Q: What does r2SCAN with spin–orbit coupling give for Ba2ZnBiSb in Cmc21?
A: The SOC-corrected r2SCAN band gap is 0.13 eV.